DFT results

crystal & space group & system & functional & remark & result \\
\hline
gaseous CoI(CO)3⁺ & - & cation of: tricarbonyliodocobalt & ωB97M-V//ωB97X-D3(BJ) & a ground state's spin is unsure & 2S+1 (ground state) 2 \\
aqueous species BiF$_{5}$²⁻ & - & dist. sq. pyramidal, mult. = 1 & ωB97M-V/SMD//B3LYP-D4 with no outer waters & - & orbital energy of the HOMO -9.630 eV; lowest unoccupied molecular orbital (LUMO) energy (state may be diffuse) 1.271 eV; continuum-model energy of solvation -862.0 kJ mol⁻¹; molecular dipole moment referenced to the center of mass 7.71 D \\
β-SiC & - & Si self-interstitial (Si$_{i}$), 3C polytype, charge +1, spin 1/2, about Cs symmetry, nucleus: Si with 4 C at 1.80 to 1.93 Å and 1 Si at 2.32 Å, 2.32 Å from the atom with the most spin & hybrid DFT (HSE06) & this charge is never the stable one; the state is in doubt; the isotropic part lacks core polarization & weakest principal silicon-29 hyperfine coupling -40.8 MHz; intermediate-magnitude principal value of the ²⁹Si hyperfine tensor -41.4 MHz; ²⁹Si principal hyperfine coupling constant of largest magnitude -42.1 MHz \\
HfZrO4 & Pc & Cu on Hf's site, polar orthorhombic phase, Hf and Zr in alternate (001) planes, charge -1, spin 1, about C1 symmetry, nucleus: Cu with 5 O at 1.93 to 2.09 Å, part of the defect and with the most spin & DD-PBE0 on HSE06 geometries & not checked against measurements & nuclear quadrupole coupling constant e²qQ/h of ⁶³Cu -16.3 MHz \\